cubic CaYAgIn (No. 216)
functional: r2SCAN
remark: doubtful: two programs disagree under PBEsol
electron-phonon coupling parameter: 0.478

tetragonal HfTiMoAu (No. 99)
functional: PBEsol
remark: without LO-TO splitting
highest optical phonon frequency at Γ: 281 cm⁻¹